First-principles data

In6N5P [P31m]; PET-MAD-S 1.6+D3(BJ) (machine-learned potential); elastic stiffness constant C44: 41.31 GPa; VRH Poisson's ratio: 0.328; empirical Vickers hardness estimate: 7.296 GPa; speed of sound (longitudinal, polycrystalline): 5.380 km/s; isotropic aggregate V_S: 2.721 km/s; Debye temperature from elastic constants: 355.0 K
Zr6Cr3Ir2Pt [Cmmm]; HSE06; electronic DOS in a window of about ±0.4 eV centered on the Fermi energy: 0.524 states/eV per atom; spin polarization near the Fermi level: -36.09 %; maximum local spin moment: 3.267 μ_B
monoclinic Sr3Ca3Pt3Ag2Au [C2], -1.2% biaxial strain in the (100) plane; PET-OMat-S (machine-learned potential); mean atomic volume: 26.5 Å^3/atom
orthorhombic In4AlP5 [Imm2]; LDA; mean atomic volume: 23.8 Å^3/atom
monoclinic Ca2LaTaO6 [C2/m]; LDA; mean atomic volume: 13.7 Å^3/atom
Mg2Cd2ZnSe5 [Imm2]; PBEsol; lowest zone-center optical phonon frequency (negative if imaginary): 37.01 1/cm
TiHfSb [I4/mmm]; MS2; electronic DOS in a window of about ±0.2 eV centered on the Fermi energy: 0.955 states/eV per atom
orthorhombic ScGa2AlN4 [Amm2], -0.75% uniaxial strain along [100]; r2SCAN; a-axis length: 3.205 Å; length of lattice vector b: 6.522 Å; cell parameter along the c axis: 9.113 Å; crystal density: 4.662 g cm⁻³; average nearest-neighbor distance: 1.934 Å; smallest first-neighbour distance of scandium: 2.025 Å